Calculated properties

1. wurtzite aluminium nitride, lithium–vacancy defect pair (Li_{Al}–Vac_{N}), charge 0, spin 1/2, about Cs symmetry, nucleus: Al with 4 N at 1.88 to 1.91 Å, 3.0 Å from the atom with the most spin, mean of 2 alike: HSE06 (remark: the isotropic part lacks core polarization) smallest-magnitude principal value of the ²⁷Al hyperfine tensor 6.06 MHz, intermediate-magnitude principal value of the ²⁷Al hyperfine tensor 6.15 MHz, largest-magnitude principal component of A(²⁷Al) 7.57 MHz